Computed values

SnP2Se2S4 in P1, triclinic by DD-RSH-CAM with spin-orbit coupling → computed difference between the lowest direct and fundamental band gaps (E_dir − E_g) in DD-RSH-CAM 0.27 eV
Cs2GeXeF6 in I4/mmm, tetragonal by DD-RSH-CAM with spin-orbit coupling → computed difference between the lowest direct and fundamental band gaps (E_dir − E_g) in DD-RSH-CAM 0.02 eV
thiogallate-type cadmium aluminum selenide by DD-RSH-CAM with spin-orbit coupling → computed difference between the lowest direct and fundamental band gaps (E_dir − E_g) in DD-RSH-CAM 0.00 eV
K2SO4 in P63mc by DD-RSH-CAM → computed difference between the lowest direct and fundamental band gaps (E_dir − E_g) in DD-RSH-CAM 0.05 eV
GeAsH in P213, cubic by DD-RSH-CAM with spin-orbit coupling → computed difference between the lowest direct and fundamental band gaps (E_dir − E_g) in DD-RSH-CAM 0.40 eV
SrSnN2 in I-42d by DD-RSH-CAM with spin-orbit coupling → computed difference between the lowest direct and fundamental band gaps (E_dir − E_g) in DD-RSH-CAM 0.00 eV
vacancy-ordered double perovskite cesium hexabromostannate by DD-RSH-CAM with spin-orbit coupling → computed difference between the lowest direct and fundamental band gaps (E_dir − E_g) in DD-RSH-CAM 0.00 eV
RbTlCl2 in Fm-3m by DD-RSH-CAM with spin-orbit coupling → computed difference between the lowest direct and fundamental band gaps (E_dir − E_g) in DD-RSH-CAM 0.46 eV
KBrF6 in F-43m by DD-RSH-CAM with spin-orbit coupling → computed difference between the lowest direct and fundamental band gaps (E_dir − E_g) in DD-RSH-CAM 0.09 eV
pure-silica chabazite (SiO2) in R-3m, rhombohedral by DD-RSH-CAM → computed difference between the lowest direct and fundamental band gaps (E_dir − E_g) in DD-RSH-CAM 0.01 eV
CaZn2P2 in P-3m1 by DD-RSH-CAM with spin-orbit coupling → computed difference between the lowest direct and fundamental band gaps (E_dir − E_g) in DD-RSH-CAM 0.57 eV
Al3CdP3Se in P3m1, trigonal by DD-RSH-CAM with spin-orbit coupling → computed difference between the lowest direct and fundamental band gaps (E_dir − E_g) in DD-RSH-CAM 0.40 eV
silver titanium bromide (Ag2TiBr6) in R-3, rhombohedral by DD-RSH-CAM with spin-orbit coupling → computed difference between the lowest direct and fundamental band gaps (E_dir − E_g) in DD-RSH-CAM 0.04 eV
NaBC in P-6m2 by DD-RSH-CAM → computed difference between the lowest direct and fundamental band gaps (E_dir − E_g) in DD-RSH-CAM 0.91 eV
potassium thioarsenate in I-43m, cubic by DD-RSH-CAM with spin-orbit coupling → computed difference between the lowest direct and fundamental band gaps (E_dir − E_g) in DD-RSH-CAM 0.00 eV
zinc-blende magnesium selenide in F-43m, cubic by DD-RSH-CAM with spin-orbit coupling → computed difference between the lowest direct and fundamental band gaps (E_dir − E_g) in DD-RSH-CAM 0.00 eV
Cs2NaBiBr6 in Fm-3m by DD-RSH-CAM with spin-orbit coupling → computed difference between the lowest direct and fundamental band gaps (E_dir − E_g) in DD-RSH-CAM 0.31 eV
AlKSiS4 in I-4, tetragonal by DD-RSH-CAM → computed difference between the lowest direct and fundamental band gaps (E_dir − E_g) in DD-RSH-CAM 0.10 eV
AcLiTeF2 in R3m, rhombohedral by DD-RSH-CAM with spin-orbit coupling → computed difference between the lowest direct and fundamental band gaps (E_dir − E_g) in DD-RSH-CAM 0.05 eV
bismuth selenobromide in Pnma, orthorhombic by DD-RSH-CAM with spin-orbit coupling → computed difference between the lowest direct and fundamental band gaps (E_dir − E_g) in DD-RSH-CAM 0.07 eV
Al3PSe3 in C2221, orthorhombic by DD-RSH-CAM with spin-orbit coupling → computed difference between the lowest direct and fundamental band gaps (E_dir − E_g) in DD-RSH-CAM 0.00 eV
cesium silver chloride (CsAgCl2) in P4/mbm, tetragonal by DD-RSH-CAM with spin-orbit coupling → computed difference between the lowest direct and fundamental band gaps (E_dir − E_g) in DD-RSH-CAM 0.26 eV
Ba2NCl in R-3m, rhombohedral by DD-RSH-CAM with spin-orbit coupling → computed difference between the lowest direct and fundamental band gaps (E_dir − E_g) in DD-RSH-CAM 0.00 eV
strontium magnesium silicide (SrMgSi) in Pnma, orthorhombic by DD-RSH-CAM with spin-orbit coupling → computed difference between the lowest direct and fundamental band gaps (E_dir − E_g) in DD-RSH-CAM 0.04 eV
lithium gallium tin selenide (LiGaSnSe4) in I-4, tetragonal by DD-RSH-CAM with spin-orbit coupling → computed difference between the lowest direct and fundamental band gaps (E_dir − E_g) in DD-RSH-CAM 0.00 eV
copper aluminum ditelluride in I-42d, tetragonal by DD-RSH-CAM with spin-orbit coupling → computed difference between the lowest direct and fundamental band gaps (E_dir − E_g) in DD-RSH-CAM 0.03 eV
potassium strontium bismuth fluoride (KSrBiF6) in P3, trigonal by DD-RSH-CAM with spin-orbit coupling → computed difference between the lowest direct and fundamental band gaps (E_dir − E_g) in DD-RSH-CAM 0.24 eV
Al6MgP6Te in P63, hexagonal by DD-RSH-CAM with spin-orbit coupling → computed difference between the lowest direct and fundamental band gaps (E_dir − E_g) in DD-RSH-CAM 0.16 eV
CaHSI in P63mc by DD-RSH-CAM with spin-orbit coupling → computed difference between the lowest direct and fundamental band gaps (E_dir − E_g) in DD-RSH-CAM 0.38 eV
plumboselite (Pb3O2(SeO3)) in Cmc21 by DD-RSH-CAM with spin-orbit coupling → computed difference between the lowest direct and fundamental band gaps (E_dir − E_g) in DD-RSH-CAM 0.00 eV
Rb3SbBrCl5 in P1 by DD-RSH-CAM with spin-orbit coupling → computed difference between the lowest direct and fundamental band gaps (E_dir − E_g) in DD-RSH-CAM 0.05 eV
rubidium lanthanum iodide (Rb3LaI6) in R3, rhombohedral by DD-RSH-CAM with spin-orbit coupling → computed difference between the lowest direct and fundamental band gaps (E_dir − E_g) in DD-RSH-CAM 0.00 eV